Relaxed structures from a DFT study of randomly placed F atoms on Si sites in TiSi2 (Fddd); 2.9 per 100 lattice sites, or 4% of the Si sites

They can include metastable forms, forms that only their symmetry keeps from distorting, and reference structures, such as a clean host or a free molecule. Many lattices were held, and may come from another functional. Learned potentials proposed many of the starting structures, and made any amorphous part.

A periodic cell (6 F, 134 Si and 70 Ti atoms), relaxed in PBEsol with the lattice free:
210
Lattice="-4.7669 -12.2428 4.2564 4.7664 4.0728 12.7448 -11.9386 8.1678 4.2495" pbc="T T T"
Si -1.235 -0.672 2.031
Si -1.16 -3.347 2.077
Si -3.575 0.706 2.137
Ti -3.514 -2.004 2.207
Ti 0.178 0.076 4.081
Si -4.827 -10.89 4.162
Ti -4.769 -8.174 4.218
Si -2.387 -6.818 4.231
Si -4.764 -5.408 4.245
Ti -2.398 -3.969 4.218
Si -4.902 -2.802 4.232
F -2.457 -1.812 4.233
Si -2.403 1.274 4.204
Ti -7.163 -4.074 4.256
Si -7.181 -1.336 4.274
Ti -4.792 -0.024 4.269
Si -7.187 1.321 4.272
Si -9.552 2.751 4.279
Ti -7.178 4.066 4.295
Si -9.55 5.44 4.297
Si -4.861 2.694 4.367
Ti -1.274 -2.01 6.198
Ti -6.05 -10.113 6.318
Si -3.576 -8.921 6.341
Si -1.209 -4.75 6.336
Si -1.212 0.677 6.276
Ti 1.102 2.059 6.322
Si -1.228 3.359 6.327
F -8.24 -8.512 6.434
Si -10.798 -7.447 6.409
Si -5.851 -7.386 6.363
Ti -8.348 -6.25 6.391
Ti -3.574 -6.141 6.369
Si -10.724 -4.787 6.408
Si -5.982 -4.789 6.375
Si -8.356 -3.4 6.402
Si -3.621 -3.371 6.392
Ti -10.748 -2.04 6.402
Ti -5.978 -2.034 6.402
Si -13.125 -0.688 6.376
Si -8.374 -0.719 6.404
Si -10.745 0.71 6.389
Si -6 0.698 6.386
Ti -8.362 2.036 6.405
Ti -3.57 2.008 6.389
Ti -13.139 2.061 6.356
Si -10.745 3.398 6.376
Si -5.982 3.378 6.423
Si -8.35 4.788 6.417
Si -3.584 4.762 6.367
Ti -5.966 6.11 6.401
Ti -10.733 6.258 6.361
F -10.664 8.43 6.394
Si -3.666 -0.681 6.535
Si -4.785 -9.476 8.43
Ti -7.229 -8.202 8.396
Ti -2.415 -8.086 8.449
Si 0.001 -1.355 8.358
Si 2.273 2.8 8.434
Si -9.58 -6.835 8.543
Si -4.781 -6.786 8.509
Si -11.917 -5.421 8.523
Si -7.185 -5.429 8.49
Si -2.394 -5.364 8.472
Ti -9.564 -4.072 8.545
Ti -4.797 -4.057 8.501
Ti -0.002 -4.062 8.47
Si -11.925 -2.743 8.53
Si -7.182 -2.748 8.53
Si -2.372 -2.694 8.48
Si -14.326 -1.338 8.508
Si -9.548 -1.338 8.528
Ti -11.934 -0.006 8.511
Ti -7.173 0.001 8.527
Si -9.557 1.329 8.521
Si 0.031 1.277 8.453
Si -4.811 1.36 8.494
Si -11.946 2.736 8.488
Si -7.17 2.74 8.531
Si -2.38 2.73 8.518
Ti -9.546 4.05 8.51
Ti -4.769 4.079 8.529
Ti -0.02 4.08 8.466
Si -11.832 5.404 8.452
Si -7.148 5.399 8.548
Si -2.388 5.399 8.496
Si -9.505 6.716 8.497
Ti -14.385 -4.051 8.622
Si -4.817 -1.356 8.557
Ti -2.303 -0.011 8.599
Si 1.324 0.722 10.524
Si -10.842 7.457 10.548
Si -3.603 -7.439 10.602
Ti -5.985 -6.119 10.618
Ti -1.208 -6.087 10.594
Si -8.346 -4.801 10.642
Si -3.598 -4.765 10.603
Si -5.988 -3.382 10.645
Si -1.193 -3.332 10.588
Ti -13.09 -2.015 10.633
Ti -3.61 -2.03 10.649
Ti 1.206 -2.019 10.564
Si -10.736 -0.693 10.644
Si -13.123 0.738 10.607
Si -8.367 0.715 10.648
Si -3.692 0.744 10.619
Ti -1.18 1.912 10.625
Ti -5.973 2.036 10.645
Ti -10.751 2.063 10.627
Si -8.353 3.391 10.645
Si -3.569 3.368 10.643
Si 1.16 3.356 10.595
Si -10.72 4.791 10.613
Si -1.2 4.758 10.624
Ti -3.569 6.112 10.638
Ti -8.328 6.214 10.637
Si -12.989 -4.812 10.675
Si -10.735 -3.368 10.715
Ti -8.375 -2.048 10.667
Si -6.007 -0.7 10.665
F -1.214 -0.27 10.686
Si -5.955 4.771 10.655
Si -5.84 7.404 10.657
F -8.267 8.419 10.715
Ti -9.397 8.235 12.547
Ti -0.053 -0.037 12.598
F -7.227 9.868 12.624
Si -2.383 -6.816 12.702
Si -4.78 -5.418 12.735
Si 0.009 -5.445 12.708
Ti -2.396 -4.063 12.705
Si -0.011 -2.738 12.696
Si 2.396 1.343 12.698
Si -11.935 1.359 12.746
Si -0.007 2.731 12.75
Ti 2.35 4.103 12.682
Si -9.526 5.455 12.719
Si -9.518 -5.428 12.758
Ti -7.167 -4.087 12.784
Si -4.801 -2.764 12.767
Si -9.553 -2.733 12.834
Si -14.202 -2.494 12.849
Si -7.17 -1.351 12.782
Si -11.915 -1.309 12.797
Ti -9.559 0.007 12.78
Ti -4.783 -0.019 12.775
Si -7.164 1.334 12.767
Si -2.435 1.346 12.769
Si -9.549 2.749 12.756
Si -4.775 2.738 12.773
Ti -7.157 4.075 12.767
Ti -2.382 4.082 12.768
Si -4.754 5.402 12.772
Si -0.007 5.405 12.758
Si -7.074 6.759 12.785
Si -2.382 6.813 12.769
Ti -4.74 8.16 12.797
Ti -12.01 -4.049 12.9
Si -2.487 -1.371 12.87
Ti -8.286 10.18 14.718
Si -1.181 -7.483 14.81
Ti -3.59 -6.162 14.821
Si -1.178 -4.781 14.801
Si 1.193 -3.364 14.841
Si -13.221 -0.67 14.801
Si 1.183 -0.7 14.833
Si -1.21 0.655 14.821
Si -10.752 3.4 14.849
Si -8.335 7.459 14.8
Si -5.944 -4.817 14.916
Si -8.336 -3.386 14.921
Si -3.593 -3.409 14.881
Ti -5.97 -2.058 14.908
Ti -1.185 -2.065 14.874
Si -8.334 -0.682 14.881
Si -3.612 -0.718 14.922
Si -10.76 0.703 14.893
Si -5.969 0.699 14.901
Ti -8.367 2.042 14.88
Ti -3.581 2.016 14.892
Si -5.971 3.364 14.892
Si -1.199 3.353 14.881
Si -8.361 4.79 14.867
Si -3.586 4.757 14.894
Ti -5.956 6.114 14.898
Ti -1.222 6.097 14.899
Si -3.579 7.428 14.909
Ti -10.827 -2.082 15.018
Si -5.901 8.849 14.976
Si -2.328 -5.44 16.818
Si -7.231 10.902 16.933
Si -2.365 -2.753 16.976
Si -7.149 -2.748 17.027
Si -4.766 -1.37 17.044
Si -9.449 -1.292 17.011
Ti -11.938 -0.119 16.962
Ti -7.159 -0.01 17.028
Si -9.555 1.332 17.007
Si -4.785 1.316 17.024
Si -7.17 2.733 17.01
Ti -9.554 4.086 16.982
Ti -4.783 4.069 17.017
Si -7.169 5.405 17
Si -9.561 6.839 16.96
Ti -7.183 8.141 16.995
Ti -4.707 -4.127 17.107
Si -10.703 -0.693 19.147
Ti -10.742 2.068 19.094
Ti -8.343 -2.062 19.16
Si -8.369 0.716 19.172

A periodic cell (6 F, 134 Si and 70 Ti atoms), relaxed in PBEsol with the lattice free:
210
Lattice="-11.937 -4.0867 0.0378 2.3592 -12.2564 8.5002 -2.4245 8.1642 12.759" pbc="T T T"
Si -5.979 -3.408 2.114
Si -1.233 -3.365 2.135
Ti -8.369 -2.066 2.142
Ti -3.611 -2.033 2.106
Si -5.975 -0.708 2.094
Si -1.192 -0.701 2.141
Ti -10.753 -6.157 2.157
Si -8.397 -4.79 2.218
Si -10.754 -3.391 2.178
Si -4.803 -5.437 4.241
Si -4.785 -2.76 4.239
Si -7.149 -1.344 4.225
Ti -4.771 -0.016 4.237
Ti -9.583 -8.177 4.338
Si -7.225 -6.83 4.28
Si -2.395 -6.83 4.278
Si -9.592 -5.42 4.314
Si -0.057 -5.431 4.307
Ti -11.946 -4.087 4.316
Ti -7.174 -4.07 4.278
Ti -2.422 -4.085 4.253
Si -0.027 -2.75 4.258
Si -9.564 -2.739 4.311
Si -11.89 -1.349 4.326
Si -2.398 -1.345 4.25
Si -2.383 1.358 4.288
Si -3.607 -8.806 6.326
Si -8.268 -0.681 6.292
Si -8.405 -11.559 6.397
Ti -5.92 -10.303 6.397
Ti -10.774 -10.22 6.443
Ti -1.21 -10.199 6.378
Si -8.386 -8.887 6.441
Si 1.175 -8.88 6.382
Si -10.772 -7.465 6.439
Si -5.996 -7.498 6.364
Si -1.217 -7.451 6.395
Ti -8.373 -6.158 6.404
Ti -3.609 -6.117 6.373
Si -10.749 -4.783 6.449
Si -5.978 -4.813 6.379
Si -1.231 -4.778 6.404
Si -8.325 -3.389 6.388
Si -3.591 -3.371 6.381
Ti -5.957 -2.034 6.361
Ti -1.202 -2.032 6.394
Si -3.566 -0.683 6.365
Si -5.929 0.711 6.354
Si -1.206 0.693 6.395
Ti -3.553 2.155 6.381
Si -1.052 3.333 6.409
Si -10.706 0.703 6.465
F -4.054 -11.344 6.648
Ti -10.664 -2.02 6.551
Si -2.456 -13.589 8.448
Ti -4.775 -12.172 8.425
Ti -4.664 4.104 8.374
Si -7.223 -13.592 8.546
Ti -0.021 -12.276 8.507
Si -7.187 -10.907 8.509
Si 0.001 -9.51 8.515
Si -4.835 -9.404 8.545
Ti -7.19 -8.155 8.538
Ti -2.424 -8.22 8.48
Si -9.564 -6.828 8.548
Si -4.813 -6.83 8.489
Si -0.024 -6.842 8.526
Si -7.185 -5.424 8.508
Si -2.421 -5.45 8.513
Ti -4.788 -4.091 8.503
Ti -0.019 -4.095 8.525
Ti -9.558 -3.983 8.537
Si -7.061 -2.777 8.505
Si -2.394 -2.767 8.507
Si -4.745 -1.344 8.475
Ti -7.119 0.022 8.477
Ti -2.381 -0.031 8.515
Si -4.736 1.355 8.458
Si -7.106 2.735 8.469
Si -9.582 -15.013 8.552
Ti -9.584 -12.249 8.56
Si -2.292 -10.929 8.613
Si -9.582 -9.505 8.566
Si -11.944 -5.44 8.565
Si -12.045 -2.799 8.594
F -9.582 -1.792 8.584
Ti -11.943 0.011 8.603
Si -9.524 1.29 8.574
Si -2.334 2.733 8.582
Ti -8.471 -1.995 10.478
Si -5.991 -11.571 10.625
Ti -3.608 -10.216 10.631
Si -1.203 -8.878 10.648
Si -3.62 -7.48 10.602
Ti -6.011 -6.138 10.632
Ti -1.221 -6.131 10.634
Si -8.383 -4.795 10.625
Si -3.614 -4.805 10.636
Si -5.969 -3.401 10.64
Si -1.226 -3.399 10.642
Ti -3.593 -2.054 10.624
Si -5.942 -0.693 10.564
Si -8.349 0.723 10.628
Si -3.605 0.684 10.601
Ti -5.922 2.017 10.596
Si -3.594 3.38 10.626
F -8.597 3.741 10.605
Si -5.934 4.76 10.571
Si -8.388 -12.971 10.67
Si -1.177 -11.56 10.663
Ti -8.384 -10.235 10.666
Ti 1.179 -10.212 10.664
Si -10.768 -8.894 10.692
Si -6.016 -8.886 10.655
Si -8.392 -7.474 10.671
Si 1.152 -7.476 10.684
Ti -10.77 -6.173 10.68
Si -10.762 -3.507 10.68
Si -1.205 -0.72 10.662
Si -13.151 0.706 10.736
Ti -10.695 2.187 10.698
Ti -3.639 6.136 10.657
Ti -1.12 2.076 10.77
Si -10.795 -0.418 10.852
Si -7.101 -1.369 12.558
Ti -7.261 4.054 12.647
Si -2.445 -9.515 12.732
Ti -4.823 -8.151 12.749
Si -2.51 -6.806 12.669
Ti -7.211 -4.075 12.749
Si -4.786 -2.766 12.746
Si -9.485 -2.666 12.741
Ti -4.805 -0.027 12.729
Si -7.143 1.363 12.705
Ti -7.193 -12.235 12.766
Si -9.576 -10.92 12.815
Si -4.799 -10.914 12.751
Si -7.196 -9.496 12.79
Ti -9.573 -8.18 12.815
Si -7.213 -6.821 12.785
Si -9.595 -5.41 12.781
Si -4.845 -5.411 12.758
Si -0.045 -5.443 12.793
Ti -2.428 -4.101 12.775
Ti -11.994 -3.99 12.81
Si -0.035 -2.755 12.763
F -12.051 -1.849 12.776
Si -2.415 -1.361 12.77
Si -11.944 1.278 12.775
Si -2.551 1.265 12.759
Si -4.818 2.763 12.754
Ti -11.974 4.049 12.819
Ti -2.437 4.07 12.796
Si -9.618 5.427 12.793
Si -4.834 5.413 12.759
Si -2.433 6.819 12.772
Ti -0.088 -8.151 12.886
Ti -9.398 0.026 12.915
Si -9.661 2.702 12.979
Si -8.454 -3.376 14.844
Ti -10.935 -2.048 14.809
Ti -6.012 -2.02 14.819
Ti -5.992 -10.229 14.897
Si -8.376 -8.882 14.949
Si -3.704 -8.901 14.868
F -1.173 -7.93 14.878
Si -10.795 -7.49 14.916
Si -6.038 -7.46 14.904
Ti -8.409 -6.099 14.922
Ti -3.681 -6.126 14.88
Si -1.243 -4.863 14.894
Si -10.813 -4.785 14.889
Si -6.044 -4.775 14.886
Si -3.634 -3.398 14.899
Ti -1.247 -2.096 14.886
Si -3.619 -0.733 14.886
F -8.343 -0.231 14.88
Si -10.907 0.652 14.908
Si -1.304 0.684 14.914
Si -5.889 0.758 14.882
Ti -8.372 1.906 14.917
Ti -3.642 2.054 14.905
Si -6.045 3.374 14.852
Ti -10.75 -10.235 14.952
Si -13.284 -0.705 15.058
Si -7.33 -2.687 16.831
Ti -7.292 -0.036 16.899
Si -9.643 -6.802 17.01
Si -4.799 -6.844 17
Si -12.007 -5.423 17.032
Si -2.442 -5.435 16.995
Ti -9.624 -4.073 17.008
Ti -4.866 -4.054 17.016
Ti -0.052 -4.096 17.006
Si -2.449 -2.756 17.019
Si -12.024 -2.746 17.047
Si -4.862 -1.373 17.008
Ti -2.459 -0.007 17.03
Si -9.572 -9.493 17.07
Ti -7.148 -8.211 17.131
Si 0.046 -6.789 17.133
Si -7.187 -5.387 17.065
Si -9.69 -1.371 17.101
Si -8.578 -7.392 19.15
Ti -6.058 -6.326 19.132
Si -3.715 -4.776 19.128
Si -1.267 -3.386 19.138
Si -10.827 -8.869 19.185
Ti -10.831 -6.13 19.165
Si -8.512 -4.892 19.154

A periodic cell (6 F, 134 Si and 70 Ti atoms), relaxed in PBEsol with the lattice free:
210
Lattice="-11.9305 0.0014 -4.2477 -2.3893 -12.2334 8.5087 -2.3963 8.1614 12.7692" pbc="T T T"
Ti -10.728 -2.018 -2.12
Si -8.326 -0.701 -2.09
Si -10.765 0.694 -2.119
Si -11.926 -5.419 -0.006
Si -11.937 -2.733 -0.008
Si -7.126 -2.747 -0.012
Si -9.533 -1.37 0.032
Si -4.78 -1.347 0.003
Ti -11.946 -0.013 0.01
Ti -7.155 0.106 0.005
Ti -2.447 0.055 0
Si -9.68 1.269 -0.01
Ti -9.477 -4.106 0.132
Si -13.168 -7.455 1.993
Ti -6.037 2.079 2.011
Ti -10.808 -6.146 2.149
Si -13.154 -4.827 2.127
F -8.362 -4.327 2.148
Si -5.865 -3.323 2.135
Ti -8.372 -2.162 2.141
Ti -13.142 -2.03 2.121
Ti -3.59 -2.037 2.135
Si -10.752 -0.724 2.139
Si -5.992 -0.688 2.125
Si -1.179 -0.648 2.084
Si -13.124 0.731 2.131
Si -8.425 0.672 2.124
Ti -10.768 2.057 2.133
Si -13.129 3.381 2.135
Si -10.884 -3.367 2.156
Si -3.652 0.679 2.203
Ti -7.256 -4.12 4.138
Si -7.257 1.378 4.13
Ti -9.473 -8.147 4.236
Si -7.157 -6.802 4.223
Si -4.769 -5.394 4.23
Si -7.23 -1.348 4.21
Si -2.374 -1.329 4.225
Si -2.371 1.356 4.209
Si -11.768 -9.443 4.317
Ti -11.983 -4.216 4.29
Ti -2.393 -4.067 4.256
Si -9.625 -2.799 4.291
Si -4.785 -2.701 4.289
Si -11.952 -1.344 4.269
Ti -9.574 0.015 4.254
Si -11.943 1.336 4.269
Si -9.604 2.746 4.301
Si -4.831 2.708 4.271
Ti -11.951 4.093 4.28
Ti -7.176 4.088 4.299
Si -9.626 -5.478 4.381
Ti -4.874 0.029 4.355
F -12.341 -6.664 4.509
Si -8.23 -8.863 6.28
Si -3.558 -8.798 6.29
Si -5.99 -4.776 6.337
Si -8.302 -11.556 6.354
Ti -5.89 -10.167 6.442
Si -13.049 -8.901 6.431
Si -5.921 -7.466 6.39
Ti -8.327 -6.157 6.424
Ti -13.113 -6.137 6.355
Ti -3.59 -6.104 6.361
Si -10.738 -4.804 6.443
Si -13.124 -3.388 6.398
Si -8.347 -3.392 6.375
Si -3.601 -3.368 6.389
Ti -10.757 -2.051 6.402
Ti -5.988 -1.918 6.373
Si -8.473 -0.773 6.386
Si -13.132 -0.705 6.405
Si -3.486 -0.728 6.367
F -5.999 0.272 6.377
Si -10.761 0.711 6.391
Ti -8.371 2.017 6.377
Ti -3.556 2.038 6.38
Ti -13.12 2.053 6.4
Si -5.972 3.348 6.392
Si -10.763 3.401 6.412
Si -13.135 4.819 6.4
Si -8.367 4.783 6.404
Ti -10.622 -10.193 6.527
Si -10.607 -7.554 6.514
Ti -7.092 0.021 8.393
Si -7.161 -10.976 8.498
F -2.43 -10.104 8.499
F -9.589 -9.935 8.519
Si -14.369 -9.483 8.477
Ti -7.17 -8.17 8.518
Ti -2.2 -8.049 8.497
Si -4.758 -6.918 8.487
Si -14.338 -6.828 8.504
Si -11.95 -5.425 8.535
Si -7.156 -5.418 8.521
Si -2.562 -5.294 8.523
Ti -14.329 -4.088 8.515
Ti -9.545 -4.099 8.53
Ti -4.81 -4.094 8.499
Si -11.944 -2.751 8.538
Si -7.152 -2.732 8.485
Si -2.396 -2.733 8.509
Si -9.567 -1.353 8.532
Si -14.317 -1.332 8.526
Si -4.743 -1.334 8.523
Ti -11.93 0.006 8.522
Ti -2.381 0.011 8.52
Si -14.304 1.346 8.524
Si -9.544 1.341 8.505
Si -7.139 2.721 8.485
Si -11.939 2.755 8.529
Si -2.379 2.763 8.518
Ti -14.309 4.116 8.536
Ti -9.551 4.082 8.518
Ti -4.771 4.071 8.505
Si -11.941 5.441 8.529
Si -7.159 5.403 8.513
Si -2.395 5.428 8.515
Si -9.541 6.829 8.533
Si -14.319 6.937 8.518
F -4.701 -10.095 8.626
Ti -11.962 -8.177 8.555
Si -9.541 -6.838 8.557
Si -4.683 1.364 8.604
Ti -3.57 -10.182 10.367
Si -8.396 -7.476 10.64
Si -3.572 -7.486 10.59
Ti -5.963 -6.16 10.621
Si -5.978 -3.371 10.632
Ti -8.349 -2.044 10.626
Ti -3.583 -2.031 10.638
Si -10.739 -0.7 10.648
Si -5.97 -0.698 10.613
Si -13.115 0.724 10.645
Si -8.327 0.693 10.593
Ti -10.734 2.03 10.628
Ti -5.955 2.05 10.638
Si -8.331 3.375 10.609
Si -3.563 3.393 10.645
Si -5.952 4.785 10.634
Ti -8.345 6.094 10.643
Ti -3.578 6.131 10.649
Si -5.96 7.444 10.64
Si -6.049 -8.85 10.724
Si -13.161 -7.423 10.656
Ti -10.754 -6.125 10.656
Si -13.142 -4.767 10.66
Si -8.356 -4.796 10.651
Si -3.634 -4.77 10.666
Si -10.744 -3.375 10.654
Ti -13.13 -2.023 10.665
Si -3.558 0.702 10.661
Si -13.106 3.398 10.681
Si -10.751 4.778 10.665
Si -10.845 -8.83 10.775
Si -7.156 -1.336 12.745
Ti -14.305 0.012 12.744
Si -7.145 1.337 12.744
Si -9.471 2.737 12.664
Ti -4.778 -8.153 12.767
Si -11.955 -6.8 12.785
Si -7.172 -6.825 12.764
Si -14.336 -5.384 12.789
Si -9.562 -5.403 12.78
Si -4.805 -5.426 12.771
Ti -11.948 -4.061 12.785
Ti -7.171 -4.072 12.762
Si -4.78 -2.75 12.757
Si -14.341 -2.725 12.815
Si -9.549 -2.73 12.764
Si -11.926 -1.318 12.777
Ti -9.538 0.029 12.753
Ti -4.769 0.003 12.758
Si -11.923 1.377 12.805
Si -4.755 2.751 12.754
Ti -7.148 4.076 12.753
Si -4.764 5.439 12.781
Si -5.978 -7.452 14.886
Ti -13.138 -6.093 14.917
Ti -8.365 -6.134 14.897
Ti -3.59 -6.108 14.892
Si -10.748 -4.77 14.905
Si -5.984 -4.772 14.889
Si -15.535 -4.71 14.945
Si -8.359 -3.37 14.882
Si -3.582 -3.356 14.888
Si -13.126 -3.34 14.911
Ti -10.732 -2.007 14.897
Ti -5.968 -2.03 14.872
Si -13.117 -0.657 14.9
Si -8.343 -0.688 14.864
Si -3.582 -0.689 14.885
Si -5.954 0.713 14.862
Si -10.725 0.751 14.877
Ti -8.323 2.063 14.87
Ti -3.57 2.057 14.874
Si -5.943 3.386 14.876
Si -3.583 4.8 14.898
Ti -15.566 -1.998 15.046
Si -7.163 -5.412 17.017
Ti -9.536 -4.076 17.016
Ti -4.774 -4.073 17.003
Si -11.906 -2.732 17.043
Si -7.165 -2.721 17.007
Si -9.486 -1.337 17.007
Si -4.765 -1.343 17.028
Ti -7.156 0.036 16.97
Si -4.787 1.357 16.975
Ti -14.263 -4.047 17.058
Si -5.992 -3.372 19.063
